Simulation summary

According to r2SCAN meta-GGA, CdTc2Ti3 in P4/mmm has a theoretical energy band gap of 0.0 eV.

According to r2SCAN meta-GGA, the (11-21) surface plane of Sn3Pt2RhSr3 in P-62m has a surface energy γ of 0.8 J/m2.